Calculated properties

r²SCAN predicts that strontium thiocyanate (Sr(SCN)₂) [C2/c] has a total magnetic moment per atom of 0.00 μB per atom.
PBEsol gives the Lu-Mg-Pd compound LuMgPd₂ [Fm3̄m] a total magnetic moment per atom of 0.00 μB per atom.
r²SCAN gives Li2SrMg2Si2 [R-3m] a total magnetic moment per atom of 0.00 μB per atom.
r2SCAN+rVV10 gives NaAcS2 [R-3m] a total magnetic moment per atom of 0.00 μB per atom.
r²SCAN gives the lead zinc sulfide Pb₅Zn₈S₈ [P3m1] a total magnetic moment per atom of 0.00 μB per atom.
r²SCAN predicts that Sr2Ga2I [R-3m] has a total magnetic moment per atom of 0.00 μB per atom.
r²SCAN predicts that the strontium gallium germanide SrGa₂Ge₂ [P3̄m1] has a total magnetic moment per atom of 0.00 μB per atom.
r²SCAN predicts that the Li-Ag-In compound Li₂AgIn [F4̄3m] has a total magnetic moment per atom of 0.00 μB per atom.
r2SCAN+rVV10 gives BaHgGeS₄ [Ama2] a total magnetic moment per atom of 0.00 μB per atom.
HSE06 predicts that gallium phosphate (GaPO₄) [I4̄] has a total magnetic moment per atom of 0.00 μB per atom.
r2SCAN+rVV10 predicts that magnesium phosphide (Mg₃P₂) [P3̄m1] has a total magnetic moment per atom of 0.00 μB per atom.
r2SCAN+rVV10 predicts that the sodium beryllium aluminum fluoride Na₂Be₃Al₂F₁₄ [P1] has a total magnetic moment per atom of 0.00 μB per atom.
LDA gives the barium mercury arsenide BaHgAs [P6̄m2] a total magnetic moment per atom of 0.00 μB per atom.
r²SCAN predicts that Mo3Re [R-3m] has a total magnetic moment per atom of 0.00 μB per atom.
r2SCAN+rVV10 gives the calcium magnesium phosphide Ca₅MgP₄ [Pm] a total magnetic moment per atom of 0.00 μB per atom.
r²SCAN gives CaHf2SeS3 [Pm] a total magnetic moment per atom of 0.00 μB per atom.